GeH4 adsorbed on α-cristobalite SiO2(101) with 4.9 Si-CH3 per nm², undissociated, 0.61 molecules/nm² by r2SCAN+rVV10 -> closest nonbonded contact between adsorbate Ge and surface H 3.02 angstrom, largest Ge-H bond length change, adsorbed minus free molecule 0.004 angstrom